DFT results

- orthorhombic ZrNiGe (zirconium nickel germanide) (#62), (101) slab, terminated by Ge over Zr: DFT (r2SCAN) surface energy γ 1.88 J/m2
- B4 OZn, complex of a zinc-site vacancy and a zinc-site vacancy (V_Zn–V_Zn): DFT (r2SCAN) (remark: v_Zn–v_Zn(-4) may not be converged) transition level (3-/4-) above E_v 1.47 eV